DFT results

transition-state theory on RPBE//r2SCAN+rVV10 predicts that the etch step (*Ge)2(*GeH)Ge(OH) + HF(g) + HF(g) → (*Ge)2(*GeH)GeF + HF(g) + H2O(g) (HF replacing OH, with a second HF as the proton's relay) on Ge(100)-(2×1) surface with one OH and one H per dimer (all OH on the same side of the dimer row) (Ge site (starting bonds O 1.80, Ge 2.44, Ge 2.45, Ge 2.52 Å) whose 1.80 Å bond is broken, cell area 1.28 nm²) (remark: r2SCAN+rVV10 missed its lab check on barriers; the products lie above the transition state) has a log10 of the rate constant of crossing the barrier in s⁻¹ (from the adsorbed state, 25 °C) of 2.7, a log10 of the rate constant of crossing the barrier in s⁻¹ (from the adsorbed state, 250 °C) of 7.2 and a log10 of the rate constant of crossing the barrier in s⁻¹ (from the adsorbed state, 600 °C) of 9.7.
transition-state theory on rev-vdW-DF2//r2SCAN+rVV10 predicts that the reaction O-WF5* + H2O → O-WF4(OH)* + HF (co-reactant's ligand exchange; following O-H* + WF6 → O-WF5* + HF; the grafted W is bonded to one O of the surface) on hydroxylated α-phase Al2O3(0001) at 15.3 bridging OH per nm² (1.37 nm² surface cell) (remark: r2SCAN+rVV10 missed its lab check on barriers) has a log10 of the rate constant of crossing the barrier in s⁻¹ (from the adsorbed state, 300 °C) of 3.4 and a log10 of the rate constant of crossing the barrier in s⁻¹ (from the adsorbed state, 400 °C) of 4.5.
transition-state theory on rev-vdW-DF2//r2SCAN+rVV10 predicts that the etch step (*O)2SiF2 + HF(g) + NH3(g) → (*O)SiF3 + *OH + NH3(g) (HF breaking the Si-O back bond, with NH3 as the proton's relay; once the site has reacted with 1 HF) on amorphous SiO2 with 4.1 F per nm² (at the Si that starts bonded to F at 1.56, F at 1.57, O at 1.60 and O at 1.60 Å, whose 1.60 Å bond breaks, 1.45 nm² cell) (remark: r2SCAN+rVV10 missed its lab check on barriers; one patch of a glass that a learned potential made; one site of one small amorphous model; the products lie above the transition state; the surface is metastable, as it has a lower form) has a log10 of the rate constant of crossing the barrier in s⁻¹ (from an intermediate, 25 °C) of 10.6 and a log10 of the rate constant of crossing the barrier in s⁻¹ (from an intermediate, 250 °C) of 11.9.
transition-state theory on HSE06-D3(BJ)//r2SCAN+rVV10 predicts that the reaction N-SiMe(NMe2)2* + NH3 → N-SiMe(NH2)(NMe2)* + HNMe2 (co-reactant's ligand exchange; following N-H* + SiMe(NMe2)3 → N-SiMe(NMe2)2* + HNMe2; the grafted Si is bonded to one NH of the surface) on β-Si3N4(0001) terminated with 6.0 NH2 and 6.0 NH groups per nm² (1.50 nm² surface cell) (remark: r2SCAN+rVV10 missed its lab check on barriers) has a log10 of the rate constant of crossing the barrier in s⁻¹ (from the adsorbed state, 300 °C) of -3.5 and a log10 of the rate constant of crossing the barrier in s⁻¹ (from the adsorbed state, 400 °C) of -1.4.
transition-state theory on HSE06-D3(BJ)//r2SCAN+rVV10 with a ωB97M-V cluster correction gives the etch step (*Si)SiF3 + Cl(g) → *Si• + SiClF3(g) (Cl• breaking the last Si-Si back bond; once the site has reacted with 2 F2) on Si(100)-(2×1), with one F on each dimer atom (1.18 nm² cell) (remark: r2SCAN+rVV10 missed its lab check on barriers; a barrierless path may exist; its electronic state is in doubt; semilocal DFT tends to lower or remove radicals' barriers) a log10 of the rate constant of crossing the barrier in s⁻¹ (from the adsorbed state, 25 °C) of 4.9.